DFT results

Calculations on the Cu$_2$LiP$_2$Y (10-10) surface [P-3m1, #164] (10.2 Å film) with optB88-vdW yield an electronic density of states near the Fermi level (within about 0.2 eV) of 0.119 states/eV per atom. With PBEsol, we obtain for BaGaF5 [C2/c] a computed bandgap of 5.6 eV. Calculations on Cd substituting for Cu in AsCuKNa [P2$_1$/m, #11] (1 in 8) with r2SCAN yield a substitution energy of 0.8 eV. With r2SCAN+rVV10, we obtain for a freestanding sheet of FMnSe [P3m1, #156] (2 layers) an electronic density of states near the Fermi level (within about 0.2 eV) of 0.314 states/eV per atom, a spin polarization P close to the Fermi level of 99.99 % and a max. atomic spin moment m$_s$ of 4.006 Bohr magnetons. With MS-B86bl, we obtain for the CuPt$_4$ (100) surface [I4/m, #87] (9.1 Å film) a vacuum work function of 5.1 eV. With PBEsol, we obtain for a film with its surfaces parallel to the (001) planes of Hf$_2$Sn (about 14 Å thick, with Ti for the outermost Hf) an electronic density of states near the Fermi level (within about 0.2 eV) of 1.791 states/eV per atom. With PBEsol, we obtain for Cu$_3$MnTe$_4$ [P-43m, #215] a length of lattice vector a of 5.742 Å, a ρ$_{calc}$ of 6.632 g/cc, an average nearest-neighbor distance of 2.531 Å and an average distance from Cu to its 4 nearest neighbors of 2.523 Å. Calculations on a neutral K interstitial in KCdSbCl6 [P312] (27-atom cell, from the pure elements) with MACE-MPA-0 (machine-learned potential) yield an E$_{form}$ of -1.8 eV. Calculations on the (110) surface of In2PBi [I-42d] (8.9 Å film) with r2SCAN yield a surface formation energy of 0.5 J m⁻². Calculations on W$_{Mo}$ in orthorhombic Mo$_{2}$ReSnS$_{8}$ [Imm2] (substitution level 1/4) with BEEF-vdW yield an electronic density of states near the Fermi level (within about 0.4 eV) of 0.111 states/eV per atom. With HSE06, we obtain for the Al$_2$CuNi$_3$ (100) surface [Cmmm, #65] (5.2 Å film) (remark: doubtful: the k-mesh, or the interpolation on it, may be too coarse) a vacuum work function of 4.5 eV. Calculations on a neutral Ti-on-Mo antisite in ZrTiMoCu [F-43m] (32-atom cell, from the pure elements) with BEEF-vdW yield an E$_{form}$ of 0.5 eV. Calculations on I$_6$MnRb$_2$ [Fm-3m, #225] with PBEsol+U+SOC yield a net magnetic moment μ of 0.4 Bohr magnetons per atom. Calculations on a freestanding sheet of Bi$_2$Ge$_2$S$_5$ [P-3m1, #164] (1 layer) with HSE06 (remark: doubtful: it includes the strain energy of another functional's geometry) yield a formation energy of -0.2 eV atom⁻¹. With HSE12s, we obtain for As$_2$B$_2$GaN [P3m1, #156] a computed largest gap near E$_F$ of 0.896 eV and a computed highest occupied to lowest unoccupied eigenvalue gap of 0.896 eV. Calculations on Fe substituting for Mn in a sheet of MnS$_2$ (manganese disulfide) (25% Fe) with r2SCAN+rVV10 yield a cell spin magnetic moment of 10.91 Bohr magnetons and a max. atomic spin moment m$_s$ of 3.024 Bohr magnetons.